Computed values

Calculations on Si2B2O7 (P21/c, No. 14) with HSE06 yield a theoretical VBM–CBM gap of 8.5 eV.
With HSE06, we obtain for Al4Ga2Cu2TeS9 (P1, No. 1) a theoretical VBM–CBM gap of 2.9 eV.
With HSE06+D3, we obtain for calcium indium phosphide (CaIn2P2) (P63/mmc, No. 194) a theoretical VBM–CBM gap of 1.3 eV.
Calculations on magnesium gallium telluride (MgGa2Te4) (I-4, No. 82) with DD-RSH-CAM with spin-orbit coupling yield a theoretical VBM–CBM gap of 2.3 eV.
Calculations on Ta6W5Sb2 (P4/mmm) with r²SCAN yield a theoretical VBM–CBM gap of 0.0 eV.
Measurements on Ni2La (phase not stated) find a band gap of 0 eV (a metal, no gap). With r²SCAN, we obtain for C15 Ni2La (Fd-3m, No. 227) a theoretical VBM–CBM gap of 0.0 eV.
With HSE06, we obtain for AgGeBr3·H2O (Cc, No. 9) a theoretical VBM–CBM gap of 4.4 eV.
Calculations on Na2S2O7 (C2, No. 5) with HSEsol yield a theoretical VBM–CBM gap of 7.2 eV.
In experiments on Sb2O5 (phase not stated), the band gap is 3.0 eV (anodic passive film on the metal). With HSE06, we obtain for Sb2O5 (C2221, No. 20) a theoretical VBM–CBM gap of 3.3 eV.
Experimentally, MnP4 (monoclinic 8-layer (8L), C2/c) has a band gap of 0.28 eV (single crystal, thermal gap, twice the resistivity activation energy, resistivity vs temperature). With r²SCAN, we obtain for 2-MnP4 (P-1) a theoretical VBM–CBM gap of 0.6 eV.
Measurements on ZnF2 (P42/mnm) find a band gap of 7.0 eV. Calculations on zinc fluoride (ZnF2) (P21/m, No. 11) with HSE06 yield a theoretical VBM–CBM gap of 6.2 eV.
With r2SCAN+rVV10, we obtain for Sn6GaCd6Ag14GdTe14Se14 (P1, No. 1) a theoretical VBM–CBM gap of 0.2 eV.
With r2SCAN+D4, we obtain for bismuth mercury oxide (Bi2HgO4) (P21/c, No. 14) a theoretical VBM–CBM gap of 2.2 eV.
As measured, Si0.5Ge0.5 (alloy, amorphous) has an optical gap of 1.43 eV (film, hydrogenated a-Si,Ge:H, about 50 at.% Ge, magnetron sputtered, Tauc plot). Calculations on GeSi (P3112, No. 151) with evGW0 yield a theoretical VBM–CBM gap of 2.0 eV.
With r²SCAN, we obtain for Na3K3Ge4O (P63mc, No. 186) a theoretical VBM–CBM gap of 1.1 eV.
With HSE06+D3, we obtain for ScGaO3 (R-3) a theoretical VBM–CBM gap of 6.3 eV.